Calculated properties

Sc2Co3PtAg2 (Fmmm) by DFT (LDA) -> density of states within about 0.4 eV of the Fermi energy 0.977 states/eV per atom, spin polarisation of the electronic states near the Fermi level -76.72 %, largest local magnetic moment (spin contribution) 1.057 μ_B
HfTi5Mo2Ga4 (C2/m), +1.6% biaxial strain in the (001) plane by DFT-PBEsol -> density of states within about 0.4 eV of the Fermi energy 0.618 states/eV per atom, energy relative to the unstrained structure 6.525 meV/atom, mean in-plane stress (negative in compression) 4.082 GPa
TiAl5 (P6_322) by DFT-PBEsol -> density of states within about 0.4 eV of the Fermi energy 0.717 states/eV per atom, spin polarisation of the electronic states near the Fermi level -4.47 %, largest local magnetic moment (spin contribution) 0.399 μ_B
Zr2VW (R-3m) by WC -> density of states within about 0.4 eV of the Fermi energy 1.329 states/eV per atom, largest local magnetic moment (spin contribution) 2.119 μ_B
rock salt tantalum(II) oxide by DFT-r2SCAN -> density of states within about 0.4 eV of the Fermi energy 0.620 states/eV per atom
Ag3SbO4 (P-43n) by DFT-PBEsol -> density of states within about 0.4 eV of the Fermi energy 0.400 states/eV per atom, Γ-point frequency of the computational cell's topmost phonon branch 618.4 1/cm
CaMg2Pd2 (I4/mmm) by r²SCAN+SOC -> density of states within about 0.4 eV of the Fermi energy 0.356 states/eV per atom
SnGe8C3 (Pmm2) by v2-sregTM -> density of states within about 0.4 eV of the Fermi energy 0.185 states/eV per atom